DFT results

[PBE] spinel Ge2SiN4 (remark: doubtful: it includes the strain energy of another functional's geometry): energy relative to the Imma phase (form 1) = 95.86 meV per atom